First-principles data

DFT (r2SCAN) run on amorphous InGaZnO4 (cooled at 3 K/ps), Zn atom (bonded to 4 O and 1 H; to 5 O without the defect; 1.92 Å from the defect) at interstitial H (charge -1; as H on metal; nearest metals In at 1.9 Å, Zn at 1.9 Å, Zn at 2.5 Å, In at 3.2 Å and In at 3.3 Å) (remark: such values missed their lab check; a learned potential made the glass; usually not the lowest form at this charge; includes a lasting rearrangement of the glass; the sign means little, as η is near 1) finished: C_Q (e²qQ/h) of ⁶⁷Zn = 16.6 MHz, quadrupole asymmetry parameter η = 0.96